{"compound": "amorphous Ga₂O₃", "system": "Ga atom (bonded to 4 O; 3.01 Å from the defect) at interstitial H (charge +1; as a hydroxyl; nearest metals Ga at 2.4 Å, Ga at 2.5 Å, Ga at 3.0 Å, Ga at 3.1 Å and Ga at 3.2 Å)", "method": "r2SCAN", "remark": "such values missed their lab check; a learned potential made the glass", "quadrupole coupling C_Q of ⁷¹Ga [MHz]": -16.7, "field-gradient asymmetry η": 0.43}
{"compound": "non-crystalline Ga-Zn oxide of metal composition Ga:Zn = 2:1", "system": "Ga atom (bonded to 4 O at 1.83 to 1.93 Å), defect-free quenched configuration #6", "method": "LAK on r2SCAN geometries", "remark": "such values missed their lab check; a learned potential made the glass", "quadrupole coupling C_Q of ⁷¹Ga [MHz]": 19.5}